Calculated properties

Task: estimate the ωB97X-D3(BJ) result for the gas-phase abstraction Ni(Me-amd)2 + OH → Ni(CH3NC(CH2)NCH3)(Me-amd) + H2O (Me-amd: N,N'-dimethylacetamidinate).
Answer: molar reaction entropy Δ_rS at T = 298 K and p = 1 bar 17.9 J/(mol K) and ΔZPE_rxn -3.7 kJ/mol

Task: estimate the ωB97X-D3(BJ) result for the gas-phase oxidative addition of SiHCl3 to Ru(CO)3 to form RuH(SiCl3)(CO)3.
Answer: molar reaction entropy Δ_rS at T = 298 K and p = 1 bar -178.3 J/(mol K) and ΔZPE_rxn 2.2 kJ/mol

Q: What does ωB97X-D3(BJ) give for the gas-phase ligand exchange Mo(CH3)Cl3 + Al(CH3)3 → Mo(CH3)2Cl2 + Al(CH3)2Cl?
A: The molar reaction entropy Δ_rS at T = 298 K and p = 1 bar is 8.9 J/(mol K) and the ΔZPE_rxn is 0.3 kJ/mol.

Q: What does ωB97X-D3(BJ) give for the exchange reaction Nb(CH3O)5(g) + Zn(C2H5)2(g) → Nb(C2H5)(CH3O)4(g) + Zn(C2H5)(CH3O)(g)?
A: The molar reaction entropy Δ_rS at T = 298 K and p = 1 bar is 9.2 J/(mol K) and the ΔZPE_rxn is 0.5 kJ/mol.

Q: What does ωB97X-D3(BJ) give for the exchange reaction Sn(CH3)4(g) + AlCl3(g) → Sn(CH3)3Cl(g) + Al(CH3)Cl2(g)?
A: The molar reaction entropy Δ_rS at T = 298 K and p = 1 bar is 27.1 J/(mol K) and the ΔZPE_rxn is -0.9 kJ/mol.

Q: What does ωB97X-D3(BJ) give for the gas-phase ligand exchange Rh(CH2CHCH2)3 + Zn(C2H5)2 → Rh(CH2CHCH2)2(C2H5) + Zn(CH2CHCH2)(C2H5)?
A: The molar reaction entropy Δ_rS at T = 298 K and p = 1 bar is 19.2 J/(mol K) and the ΔZPE_rxn is -4.7 kJ/mol.

Q: What does ωB97X-D3(BJ) give for the gas-phase reaction Al(CH3)3 + SiCl(OSiH3)3 → Al(CH3)2Cl + Si(CH3)(OSiH3)3 (second reactant: a molecular model of a chloride; surface modeled: silica)?
A: The molar reaction entropy Δ_rS at T = 298 K and p = 1 bar is -13.3 J/(mol K).

Q: What does ωB97X-D3(BJ) give for RuOClF3 + HCl → RuOCl2F2 + HF (gas-phase protonolysis)?
A: The molar reaction entropy Δ_rS at T = 298 K and p = 1 bar is -2.9 J/(mol K) and the ΔZPE_rxn is 3.9 kJ/mol.

Q: What does ωB97X-D3(BJ) give for the exchange reaction SiH2I2(g) + SiCl(CH3)3(g) → SiH2ClI(g) + SiI(CH3)3(g)?
A: The molar reaction entropy Δ_rS at T = 298 K and p = 1 bar is 6.0 J/(mol K) and the ΔZPE_rxn is 0.9 kJ/mol.

Q: What does ωB97X-D3(BJ) give for the gas-phase ligand exchange Si(CH3)(OCH3)3 + Al(CH3)3 → Si(CH3)2(OCH3)2 + Al(CH3O)(CH3)2?
A: The molar reaction entropy Δ_rS at T = 298 K and p = 1 bar is -0.6 J/(mol K) and the ΔZPE_rxn is 3.2 kJ/mol.

Task: estimate the ωB97X-D3(BJ) result for the exchange reaction B(CH3)3(g) + SiCl(CH3)3(g) → BCl(CH3)2(g) + Si(CH3)4(g).
Answer: molar reaction entropy Δ_rS at T = 298 K and p = 1 bar -5.7 J/(mol K) and ΔZPE_rxn 0.4 kJ/mol

Task: estimate the ωB97X-D3(BJ) result for the gas-phase protolysis Pt(CH3)3Cp + HI → Pt(CH3)3I + CpH.
Answer: molar reaction entropy Δ_rS at T = 298 K and p = 1 bar 35.6 J/(mol K) and ΔZPE_rxn 9.6 kJ/mol

Task: estimate the ωB97X-D3(BJ) result for the gas-phase oxidative addition Ir(acac)(CO) + PH3 → IrH(acac)(PH2)(CO) (acac: acetylacetonate).
Answer: molar reaction entropy Δ_rS at T = 298 K and p = 1 bar -147.4 J/(mol K) and ΔZPE_rxn 7.6 kJ/mol

Task: estimate the ωB97X-D3(BJ) result for the gas-phase protolysis Rh(Me-amd)(CO)2 + HI → RhI(CO)2 + HMe-amd (HMe-amd: N,N'-dimethylacetamidine, Me-amd: N,N'-dimethylacetamidinate).
Answer: molar reaction entropy Δ_rS at T = 298 K and p = 1 bar 47.2 J/(mol K)

Q: What does ωB97X-D3(BJ) give for the exchange reaction HfI4(g) + In(CH3)3(g) → Hf(CH3)I3(g) + In(CH3)2I(g)?
A: The molar reaction entropy Δ_rS at T = 298 K and p = 1 bar is 14.7 J/(mol K) and the ΔZPE_rxn is -0.3 kJ/mol.

Task: estimate the ωB97X-D3(BJ) result for the gas-phase reaction Si(OCH3)3(CH2CH2CH3) + SiCl(OSiH3)3 → SiCl(OCH3)2(CH2CH2CH3) + Si(OCH3)(OSiH3)3 (second reactant: a molecular model of a chloride; surface modeled: silica).
Answer: molar reaction entropy Δ_rS at T = 298 K and p = 1 bar 10.3 J/(mol K) and ΔZPE_rxn 0.1 kJ/mol

Task: estimate the ωB97X-D3(BJ) result for the gas-phase abstraction Rh(EtCp)(CO)2 + F → Rh(cyclo[C(CH2CH2)CHCHCHCH])(CO)2 + HF.
Answer: molar reaction entropy Δ_rS at T = 298 K and p = 1 bar 24.8 J/(mol K) and ΔZPE_rxn -15.6 kJ/mol

Q: What does ωB97X-D3(BJ) give for Ta(OH)2I3 + H2O → Ta(OH)3I2 + HI (gas-phase protonolysis)?
A: The molar reaction entropy Δ_rS at T = 298 K and p = 1 bar is 10.0 J/(mol K) and the ΔZPE_rxn is -7.9 kJ/mol.

Task: estimate the ωB97X-D3(BJ) result for the gas-phase protolysis NbH3Cp2 + HCOOH → NbH3(HCOO)Cp + CpH.
Answer: molar reaction entropy Δ_rS at T = 298 K and p = 1 bar 33.7 J/(mol K) and ΔZPE_rxn -6.8 kJ/mol

Q: What does ωB97X-D3(BJ) give for the gas-phase ligand exchange SnCl2 + Al(C2H5)3 → Sn(C2H5)Cl + Al(C2H5)2Cl?
A: The molar reaction entropy Δ_rS at T = 298 K and p = 1 bar is 11.2 J/(mol K) and the ΔZPE_rxn is 2.6 kJ/mol.

Q: What does ωB97X-D3(BJ) give for the exchange reaction SiCl(CH3)3(g) + GeH4(g) → SiHCl(CH3)2(g) + GeH3CH3(g)?
A: The molar reaction entropy Δ_rS at T = 298 K and p = 1 bar is 25.0 J/(mol K) and the ΔZPE_rxn is 3.7 kJ/mol.

Q: What does ωB97X-D3(BJ) give for the gas-phase reaction Ir(hfac)(CO)2 + Al(CH3)3 → Ir(CH3)(CO)2 + Al(hfac)(CH3)2 (hfac: hexafluoroacetylacetonate)?
A: The molar reaction entropy Δ_rS at T = 298 K and p = 1 bar is 12.9 J/(mol K) and the ΔZPE_rxn is 0.1 kJ/mol.

Task: estimate the ωB97X-D3(BJ) result for the abstraction reaction Zn(C2H5)2 + Cl → Zn(CH3CH)(C2H5) + HCl in the gas phase.
Answer: molar reaction entropy Δ_rS at T = 298 K and p = 1 bar 38.6 J/(mol K) and ΔZPE_rxn -17.0 kJ/mol

Task: estimate the ωB97X-D3(BJ) result for the gas-phase insertion TaCl5 + SiHCl → Ta(SiHCl2)Cl4 (remark: an atom bridges the metal and another atom in the product).
Answer: molar reaction entropy Δ_rS at T = 298 K and p = 1 bar -161.9 J/(mol K) and ΔZPE_rxn 11.1 kJ/mol